Simulation summary

r2SCAN-D4//ωB97X-D3(BJ) predicts that gaseous CrO2Br (name: bromodioxochromium) (remark: not checked against measurements) has a vertical electron affinity (VEA) of 2.76 eV, an electron affinity E(optimized neutral) − E(optimized anion) of 3.17 eV and an anion vertical electron detachment energy (VEDE) of 3.45 eV.
r2SCAN-D4//ωB97X-D3(BJ) gives gaseous ScCl2I (name: dichloroiodoscandium) (remark: not checked against measurements; probably a little low, as the bonds to iodine come out too short) a vertical electron affinity (VEA) of 1.72 eV and an anion vertical electron detachment energy (VEDE) of 2.17 eV.
ωB97M-V//ωB97X-D3(BJ) predicts that gaseous WO2H (name: hydridodioxotungsten) (remark: not checked against measurements; spin-contaminated) has a vertical electron affinity (VEA) of 1.89 eV.
B2GP-PLYP-D3(BJ)//ωB97X-D3(BJ) gives gaseous Ni(OH)(acac) (name: (acetylacetonato)(hydroxo)nickel) (remark: not checked against measurements; the double hybrid and the other functionals disagree; spin-contaminated; an electronic state is unsure) a vertical electron affinity (VEA) of -0.16 eV.
CCSD(T)//ωB97X-D3(BJ) predicts that gaseous ZrOI (name: iodooxozirconium) (remark: not checked against measurements; probably a little low, as the bonds to iodine come out too short) has a vertical electron affinity (VEA) of 1.65 eV and an anion vertical electron detachment energy (VEDE) of 1.76 eV.
ωB97M-V//ωB97X-D3(BJ) predicts that gaseous CI2 (name: diiodomethylene) (remark: not checked against measurements) has a vertical electron affinity (VEA) of 1.89 eV, an electron affinity E(optimized neutral) − E(optimized anion) of 2.21 eV and an anion vertical electron detachment energy (VEDE) of 2.42 eV.
PBE0-D3(BJ)//ωB97X-D3(BJ) predicts that gaseous SiHI (name: iodosilylene) (remark: not checked against measurements) has a vertical electron affinity (VEA) of 1.41 eV, an electron affinity E(optimized neutral) − E(optimized anion) of 1.60 eV and an anion vertical electron detachment energy (VEDE) of 1.67 eV.
PBE0-D3(BJ)//ωB97X-D3(BJ) gives gaseous SeI2 (name: selenium diiodide) (remark: not checked against measurements; probably a little low, as the bonds to iodine come out too short) a vertical electron affinity (VEA) of 1.51 eV and an anion vertical electron detachment energy (VEDE) of 3.29 eV.
ωB97M-V//ωB97X-D3(BJ) gives gaseous RhI4 (name: rhodium tetraiodide) (remark: not checked against measurements; probably a little low, as the bonds to iodine come out too short) a vertical electron affinity (VEA) of 4.01 eV.
CCSD(T)//ωB97X-D3(BJ) predicts that gaseous Ir(C2H4)2 (name: bis(ethylene)iridium) (remark: not checked against measurements; includes a large, rough spin-orbit shift) has a vertical electron affinity (VEA) of 0.95 eV.
ωB97M-V//ωB97X-D3(BJ) gives gaseous Rh(CO)(NH3) (name: ammine(carbonyl)rhodium) (remark: not checked against measurements; unsure, as CCSD(T) disagrees) a vertical electron affinity (VEA) of 0.37 eV, an electron affinity E(optimized neutral) − E(optimized anion) of 0.50 eV and an anion vertical electron detachment energy (VEDE) of 0.64 eV.
B2GP-PLYP-D3(BJ)//ωB97X-D3(BJ) predicts that gaseous Fe(C2Me2)(CO)3 (name: (2-butyne)tricarbonyliron) (remark: not checked against measurements; the double hybrid and the other functionals disagree; spin-contaminated) has a vertical electron affinity (VEA) of 0.11 eV, an electron affinity E(optimized neutral) − E(optimized anion) of 0.24 eV and an anion vertical electron detachment energy (VEDE) of 0.58 eV.